{"formula": "Cu2MoCl6", "sg": "R-3, no. 148", "case": "+1.5% equibiaxial strain in (0001), other strain components zero", "xc": "PBEsol+DMFT", "remark": "doubtful: differences from other cells or methods may come from unequal k-meshes, smearings or other settings", "largest long-lived d-shell local moment in the paramagnetic state [μ_B]": 2.172, "maximum short-time (τ = 0) d-shell moment [μ_B]": 2.595}
{"formula": "Cu2ZnGeS3Te", "sg": "P1, no. 1", "case": "P1 configuration, 42% heteroatomic pairs", "xc": "r2SCAN meta-GGA", "remark": "doubtful: the gap is so narrow that the bands may be inverted", "CBM effective mass [m₀]": 0.16}